Relaxed structures from a DFT study of Si3H8 adsorbed on Ni/Si-terminated NiSi(111) precovered with 1.3 iPr-amd per nm²

They can include metastable forms and reference structures, such as a clean host or a free molecule. Learned potentials proposed many of the starting structures, and made any amorphous part.

A slab (C16H42N4Ni56Si67), relaxed in rev-vdW-DF2 with the first 68 atoms held:
185
Lattice="12.7812 0 0 -2.3901 12.0786 0 0 0 32.5" pbc="T T F"
Si 12.391 1.375 6
Si 5.402 4.395 6
Si 11.195 7.415 6
Si 4.207 10.434 6
Ni 7.761 0.351 6.214
Ni 0.773 3.371 6.214
Ni 6.566 6.391 6.214
Ni -0.422 9.41 6.214
Si 2.795 2.331 6.349
Si 8.588 5.351 6.349
Si 1.6 8.37 6.349
Si 7.393 11.39 6.349
Si 8.068 2.721 6.425
Si 1.08 5.741 6.425
Si 6.873 8.76 6.425
Si -0.115 11.78 6.425
Ni 10.09 1.681 6.56
Ni 3.102 4.701 6.56
Ni 8.895 7.721 6.56
Ni 1.907 10.74 6.56
Si 5.46 0.657 6.774
Si 11.253 3.677 6.774
Si 4.265 6.697 6.774
Si 10.058 9.716 6.774
Ni 4.741 2.824 7.511
Ni 10.534 5.844 7.511
Ni 3.546 8.863 7.511
Ni 9.339 11.883 7.511
Ni 1.213 1.257 7.78
Ni 7.007 4.277 7.78
Ni 0.018 7.296 7.78
Ni 5.811 10.316 7.78
Si 7.483 0.404 8.517
Si 0.494 3.424 8.517
Si 6.288 6.443 8.517
Si -0.701 9.463 8.517
Ni 8.646 2.4 8.731
Ni 1.658 5.42 8.731
Ni 7.451 8.439 8.731
Ni 0.463 11.459 8.731
Si 10.668 1.36 8.866
Si 3.16 1.75 8.942
Si 3.68 4.379 8.866
Si 8.953 4.77 8.942
Si 9.473 7.399 8.866
Si 1.965 7.789 8.942
Si 2.485 10.419 8.866
Si 7.758 10.809 8.942
Ni 5.182 0.71 9.077
Ni 10.975 3.73 9.077
Ni 3.987 6.749 9.077
Ni 9.78 9.769 9.077
Si 6.345 2.706 9.291
Si -0.643 5.725 9.291
Si 5.15 8.745 9.291
Si -1.838 11.765 9.291
Ni -0.167 1.853 10.028
Ni 5.627 4.873 10.028
Ni -1.362 7.892 10.028
Ni 4.432 10.912 10.028
Ni 9.087 0.286 10.296
Ni 2.099 3.305 10.296
Ni 7.892 6.325 10.296
Ni 0.903 9.345 10.296
Si 8.368 2.453 11.033
Si 1.38 5.472 11.033
Si 7.173 8.492 11.033
Si 0.185 11.512 11.033
Ni 3.734 1.421 11.212
Ni 9.518 4.439 11.216
Ni 8.321 10.498 11.238
Ni 2.507 7.483 11.262
Si 5.776 0.393 11.398
Si 11.544 3.386 11.405
Si 4.526 6.393 11.417
Si 10.354 9.441 11.41
Si 2.831 9.861 11.438
Si 11.023 0.789 11.472
Si 4.018 3.794 11.507
Ni -0.963 5.751 11.529
Si 9.809 6.826 11.471
Ni 4.827 8.764 11.529
Ni 6.052 2.752 11.574
Ni -2.127 11.808 11.593
Si 1.443 1.733 11.795
Si 7.232 4.747 11.793
Si 0.21 7.763 11.878
Si 6.019 10.772 11.855
Ni 0.709 3.922 12.533
Ni 6.491 6.923 12.521
Ni 7.706 0.919 12.605
Ni -0.498 9.979 12.622
Ni 9.949 2.378 12.848
Ni 8.727 8.388 12.85
Ni 1.775 11.431 12.83
Ni 2.938 5.378 12.877
Si 3.426 1.421 13.582
Si 9.214 4.439 13.598
Si 2.246 7.468 13.648
Si 8.089 10.505 13.597
Ni 11.516 0.517 13.712
Ni 4.515 3.517 13.735
Ni 10.313 6.532 13.687
Ni 3.335 9.547 13.657
Si -0.502 5.437 13.824
Si 5.237 8.393 13.818
Si 6.447 2.391 13.939
Si 3.745 11.899 13.947
Ni 1.066 1.653 13.993
Si 11.911 2.887 13.999
Ni 6.853 4.668 13.99
Si 4.906 5.881 14.036
Si 10.67 8.903 13.979
Si -1.734 11.458 13.974
Ni 5.766 10.737 14.141
Ni -0.069 7.78 14.181
Si 9.305 0.669 14.268
Si 2.293 3.57 14.289
Si 8.085 6.586 14.272
Si 1.141 9.743 14.278
H 9.287 2.866 15.747
H 1.232 12.015 15.673
H 6.368 8.679 15.847
N 9.038 0.872 16.057
H -1.107 6.209 16.127
N 0.915 10.041 16.054
N 6.193 10.694 16.12
N -0.053 7.948 16.19
H 1.228 5.601 16.529
C 9.188 2.232 16.645
H 3.35 11.181 16.648
C 1.181 11.407 16.593
C 6.326 9.347 16.73
H 7.028 2.495 16.78
C 0.433 9.004 16.806
C 6.489 11.799 16.774
H 11.336 1.999 16.941
C -0.567 6.76 16.915
H 4.189 8.99 16.865
H 8.492 9.503 16.874
H -0.944 11.744 16.95
C 2.541 11.585 17.275
H 5.118 0.585 17.411
H 2.501 1.02 17.387
C 7.93 2.738 17.361
H 7.982 3.836 17.437
C 0.558 5.829 17.373
C 7.654 9.072 17.446
C 0.025 12.001 17.406
C 10.472 2.449 17.454
H 10.659 3.531 17.535
H 7.805 7.981 17.481
C 5.083 8.898 17.502
H 10.452 7.821 17.632
H 0.133 4.878 17.731
H 5.192 7.838 17.781
C 11.137 7.031 17.975
H 10.541 6.113 18.102
H 1.168 6.254 18.185
C 0.508 9.101 18.311
H 2.606 11.108 18.264
C 6.69 11.83 18.267
H 7.813 2.339 18.38
H 4.914 9.478 18.422
H 10.414 2.046 18.475
H 7.699 9.447 18.478
H 0.024 11.682 18.458
H 7.764 11.816 18.507
H 1.296 9.791 18.621
H 8.655 0.663 18.695
H 0.726 8.123 18.747
H -0.443 9.456 18.73
H 6.213 10.973 18.747
H -1.252 7.305 18.962
H 6.673 0.564 20.449
H 3.574 10.333 20.623
H 3.152 0.553 21.267
Si 3.758 11.605 21.389
Si 4.142 0.262 22.351
H 4.786 11.369 22.447
H 5.191 3.226 22.772
H 1.179 11.265 23.219
Si 4.531 2.192 23.624
H 3.261 2.757 24.166
H 5.437 1.871 24.766
